DFT results

With r2SCAN, we obtain for Be2ZnZr2 (space group No. 65) a resistivity at 300 K of a square wire 8 nm wide in r2SCAN, with any correction for spin-orbit coupling of 36.1 μΩ cm, a Drude lifetime of the electrons at 300 K in r2SCAN, with any correction for spin-orbit coupling of 10.3 fs, a phonon-limited resistivity at 77 K by Ziman's formula in r2SCAN, with any correction for spin-orbit coupling of 4.63 μΩ cm, a plasma energy in r2SCAN, with any correction for spin-orbit coupling of 3.84 eV, a rise of the phonon-limited resistivity with temperature at 300 K in r2SCAN, with any correction for spin-orbit coupling of 0.392 % per K and a ratio of the highest to the lowest resistivity by direction of 1.55.

Calculations on Mo3O8Sr2 (space group No. 186) with r²SCAN+U yield a volume of 14 Å³/atom.

Calculations on lithium pyrosilicate (Li6Si2O7) (space group No. 113) with HSE06 yield a calculated band gap of 6.8 eV.

Calculations on the LaNa3O3(100) surface (space group No. 221) with r2SCAN yield a surface energy of 0.5 J/m2.

With r2SCAN, we obtain for As4Ca3Ni4 (space group No. 71) a magnetic moment of 0.0 μB/atom.

With r²SCAN+rVV10, we obtain for Ruddlesden-Popper Ba3S7Zr2 (space group No. 139) a density of 4.26 g/cm³, an energy above competing phases of 7 meV/atom and a cohesive energy of 5.55 eV/atom.

With r2SCAN, we obtain for the Al3Mn(110) surface (space group No. 139) a surface energy of 1.2 J/m2.

Calculations on Bi2NiO6 (space group P42/mnm) with r²SCAN+U yield a free path beyond which half of the heat is carried at 300 K by the Boltzmann equation in r2SCAN+U of 53.0 nm, a share of the heat-carrying phonons' scattering that is by four-phonon collisions at 300 K by the Boltzmann equation in r2SCAN+U of 7.5 % and a rise in the lattice thermal conductivity in r2SCAN+U at 300 K with one isotope of each element of 0.36 %.

Calculations on F6PtZn (space group No. 148) with r2SCAN yield an electronic permittivity by r2SCAN of 3.02.

Calculations on In3Te2 (space group No. 166) with r²SCAN with the coupling to phonons yield a Sommerfeld coefficient γ in r2SCAN of 5.49 mJ/(mol K²).

With G₀W₀@r²SCAN (with r²SCAN's spin-orbit coupling added), we obtain for chalcopyrite As2BeSi a calculated least direct gap by G0W0 with spin-orbit coupling of 1.87 eV and a calculated excess of the least direct gap over the band gap by G0W0 with spin-orbit coupling of 0.05 eV.

With r²SCAN+rVV10, we obtain for CaCd2SSe2 (space group No. 36) a volume of 29 Å³/atom.